According to PBEsol, Y2CoZnC (P4/mmm) has a softest optical mode frequency at q = 0 (negative if unstable) of 58.90 1/cm, a basal-plane resistivity due to electron-phonon scattering at 300 K of 45.79 μΩ cm, a ρ_c (phonon-limited, 300 K) of 16.95 μΩ cm, a total EPC strength λ of 0.443 and a mean free path l_e of conduction electrons at 300 K of 4.541 nm.
At the r2SCAN level, Sc6Sn2C (Fm-3m, No. 225) (on the lattice of Sc6Sn2O) shows an average DOS within approximately ±0.2 eV of the Fermi level of 1.015 states/eV per atom.